DFT results

In2S2Se (R-3m), sheet, 1 layer
functional: HSEsol
ionization potential: 7.04 eV

ordered PbSe<sub>0.8</sub>Te<sub>0.2</sub> (I4/mmm, no. 139), (100) surface plane, 8.7 Å film
functional: r²SCAN
ionization potential: 4.73 eV

RbAlS2 (Ama2), (110) surface, 13.1 Å film
functional: N12
ionization potential: 5.06 eV

AcTlSe<sub>2</sub> (R-3m, no. 166), (11-20) surface plane, 11.3 Å film
functional: r²SCAN
ionization potential: 4.14 eV

Mg2STe (I-42d), (110) surface, 4.3 Å film
functional: HISS
ionization potential: 6.99 eV

CaCu<sub>2</sub>S<sub>2</sub> (P-3m1, no. 164), (11-20) surface plane, 11.5 Å film
functional: LDA
ionization potential: 4.29 eV

Ta<sub>2</sub>TiSiC<sub>4</sub> (P3m1, no. 156), (11-20) surface plane, 4.9 Å film
functional: HSE06
ionization potential: 4.42 eV

Cd<sub>5</sub>SSe<sub>3</sub>Te (R3m, no. 160), (11-20) surface plane, 8.6 Å film
functional: HSE06
ionization potential: 6.13 eV